| Crystal | Symmetry | Theory | Result |
|---|---|---|---|
| A15 GaV3 | - | rVV10 | volume 14 Å³ per atom |
| GaNaTe2 | Cccm, No. 66 | HSE | calculated smallest direct gap 1.317 eV |